Simulation summary

| Formula | Space group | System | Functional | Result | observed |
|---|---|---|---|---|---|
| NaCa$_2$C$_6$S$_2$ | #160 | - | PBEsol | net magnetic moment 0.00 μB/atom | - |
| magnesium selenite | #62 | - | HSE06 | calculated least direct gap 5.92 eV; calculated band gap with spin-orbit coupling 5.59 eV | - |
| Gd3GaO6 | Cmc21 | - | HSE06 | calculated least direct gap 5.43 eV | - |
| gallium oxyhydroxide | #160 | - | r2SCAN | density 4.85 g/cm³; energy above competing phases 24 meV/atom; cohesive energy 4.41 eV/atom | GaO(OH) (orthorhombic, Pnma): density 5.2 g/cm³ |
| CuVO2 | R-3m | temperature: 300, mass of: Cu, mass: 197.0 | Boltzmann equation in PET-OMat, on a structure that the potential relaxed and DFT didn't, with Cu's mass set to 197 | mean lattice thermal conductivity at 300 K by the Boltzmann equation in a learned potential, with one element's mass changed 16.63 W/(m K); lattice thermal conductivity in its best direction at 300 K by the Boltzmann equation in a learned potential, with one element's mass changed 20.42 W/(m K); lattice thermal conductivity in its worst direction at 300 K by the Boltzmann equation in a learned potential, with one element's mass changed 14.73 W/(m K); ratio of the best direction's lattice thermal conductivity to the worst's at 300 K by the Boltzmann equation in a learned potential, with one element's mass changed 1.39; mean lattice thermal conductivity with one isotope of each element at 300 K by the Boltzmann equation in a learned potential, with one element's mass changed 17.02 W/(m K); mean width of the phonons, as a share of their frequency, at 300 K by the Boltzmann equation in a learned potential, with one element's mass changed 5.55 % | - |
| ordered K$_{1.5}$Na$_{0.5}$MgGeO$_4$ | #29 | - | HSE06 | calculated band gap 5.46 eV | - |
| Sc$_3$GaO | #221 | - | r2SCAN | calculated band gap 0.00 eV | - |
| KSr$_2$BiTi$_4$O$_{12}$ | #99 | - | r2SCAN | formation energy -3.06 eV/atom | - |
| Ti$_6$NbN$_7$ | #148 | - | r2SCAN | density 5.87 g/cm³; energy above competing phases 28 meV/atom; cohesive energy 6.68 eV/atom; states at Fermi level 0.39 per eV per atom | - |
| MgScZr$_2$N$_4$ | #123 | - | r2SCAN | formation energy -1.86 eV/atom | - |
| Dy3Er3Pb2B2 | Pmmm | (011) surface | r2SCAN | surface energy 1.42 J/m2 | - |
| Sc$_3$S$_4$ | #139 | - | r2SCAN+rVV10 | formation energy -2.20 eV/atom | - |
| CoFe$_2$S$_3$ | #59 | - | r2SCAN | calculated least direct gap 0.65 eV | - |
| Dy$_4$VMn$_3$BeB$_{15}$ | #6 | double counting: fixed, bands: r2scan, kelvin: 600 | r2SCAN+DMFT at 600 K with a fixed double counting | resistivity's change with a tenth of the assumed scattering rate 45 %; paramagnet's electronic thermal conductivity at 600 K by DMFT 3.9 W/(m K) | - |
| columbite-type magnesium metavanadate | #60 | - | r2SCAN | lattice thermal conductivity in its best direction at 300 K by the Boltzmann equation in r2SCAN 7.07 W/(m K) | - |
| potassium ferrite | #61 | - | r2SCAN+U | calculated band gap 3.64 eV | - |